Formula & Symmetry & System & Functional & Remark & Result \\
\hline
La$_{2}$MoN$_{2}$O$_{2}$ & P$\bar{6}$m2 & under an applied pressure of 10 GPa & PBE & doubtful & spin polarization near the Fermi level -27.82 % \\
Hf$_{2}$VN$_{3}$ & I4/mmm & - & r2SCAN & - & spin polarization near the Fermi level 36.03 %; largest single-site spin moment (m$_{max}$) 1.997 μ_B \\
BeCu4O6 & R-3m & - & PBE & - & spin polarization near the Fermi level -30.15 % \\
CaRuO$_{2}$Se & P4/mmm & under an applied pressure of 15 GPa & r2SCAN & doubtful & spin polarization near the Fermi level 29.23 %; largest single-site spin moment (m$_{max}$) 0.577 μ_B \\
Fe$_{4}$As & Pm$\bar{3}$m & - & LDA & doubtful & spin polarization near the Fermi level -63.55 % \\
BaCaMn$_{2}$Bi$_{4}$ & P4mm & -1% (100) biaxial strain & PBEsol & not the ground state & spin polarization near the Fermi level -13.44 %; largest single-site spin moment (m$_{max}$) 3.617 μ_B; E$_{strain}$ 1.283 meV per atom; average in-plane stress (tensile positive) -0.667 GPa \\
Ba$_{3}$TaTi$_{2}$O$_{9}$ & P4/mmm & - & r2SCAN & doubtful & spin polarization near the Fermi level 43.06 % \\
Mg14CuFeO16 & P4/mmm & - & r2SCAN & doubtful & spin polarization near the Fermi level -97.59 % \\
Sr2TiRuO6 & P4/mmm & - & revTPSS & doubtful & spin polarization near the Fermi level 21.17 %; largest single-site spin moment (m$_{max}$) 0.490 μ_B \\
Fe$_{2}$Ni & P$\bar{3}$m1 & -0.75% (10$\bar{1}$0) biaxial strain & PBEsol & doubtful & spin polarization near the Fermi level -46.52 % \\
ZnNi$_{2}$O$_{4}$ spinel & - & +3.6% (111) biaxial strain & PBE & doubtful: the average over energy may be far from the value at the Fermi level itself, and can even change the other way & spin polarization near the Fermi level 85.76 % \\
Ba$_{2}$FeMoSe$_{6}$ & I4/m & - & LDA & doubtful & spin polarization near the Fermi level -65.08 %; largest single-site spin moment (m$_{max}$) 2.349 μ_B \\
HgCo$_{2}$O$_{3}$ & Cm & - & PBE & doubtful & spin polarization near the Fermi level -58.73 % \\
HfCr4C5 & R-3m & - & PBEsol & - & spin polarization near the Fermi level 48.03 %; largest single-site spin moment (m$_{max}$) 1.199 μ_B \\
TaV$_{2}$MoSe$_{6}$ & R3 & - & PBEsol & doubtful: the average over energy may be far from the value at the Fermi level itself, and can even change the other way & spin polarization near the Fermi level 16.18 % \\
MnFePd$_{6}$ & Fm$\bar{3}$m & using the MnFeNi$_{6}$ cell parameters & LDA & doubtful & spin polarization near the Fermi level 3.40 % \\
Ni2SeTe & P-3m1 & on the lattice of Cr2SeTe & PBEsol & - & spin polarization near the Fermi level 1.74 %; largest single-site spin moment (m$_{max}$) 0.307 μ_B \\
CrNb$_{2}$S$_{6}$ & - & 2D sheet & PBEsol & - & spin polarization near the Fermi level -18.37 %; largest single-site spin moment (m$_{max}$) 2.714 μ_B \\
ErZn$_{5}$ & P6/mmm & -1.5% strain applied along the [0001] axis & PBEsol & - & spin polarization near the Fermi level -88.76 %; largest single-site spin moment (m$_{max}$) 2.418 μ_B \\
Ti$_{3}$Co$_{3}$Ge$_{2}$Si & P$\bar{6}$2m & - & PBEsol & - & spin polarization near the Fermi level 3.08 %; largest single-site spin moment (m$_{max}$) 0.080 μ_B \\
FeCo$_{2}$Ni & P4/mmm & uniaxial [100] strain of +2%, laterally clamped & LDA & - & spin polarization near the Fermi level -35.18 %; largest single-site spin moment (m$_{max}$) 2.437 μ_B; E$_{strain}$ 4.106 meV per atom; axial stress under uniaxial loading (tensile positive) 6.324 GPa \\
FeCoB & Ima2 & +0.75% (001) biaxial strain & LDA & - & spin polarization near the Fermi level -30.25 %; largest single-site spin moment (m$_{max}$) 1.754 μ_B; E$_{strain}$ 1.331 meV per atom; average in-plane stress (tensile positive) 3.474 GPa \\
Ce$_{2}$BiO$_{2}$ & I4/mmm & +1.5% (100) biaxial strain & PBEsol & - & spin polarization near the Fermi level 88.28 %; largest single-site spin moment (m$_{max}$) 0.584 μ_B; E$_{strain}$ 3.201 meV per atom; average in-plane stress (tensile positive) 1.588 GPa \\
AlVO$_{2}$Se$_{2}$ & P$\bar{6}$m2 & using the GaVO$_{2}$Se$_{2}$ cell parameters & PBE+D3(BJ) & - & spin polarization near the Fermi level -31.80 %; largest single-site spin moment (m$_{max}$) 0.406 μ_B \\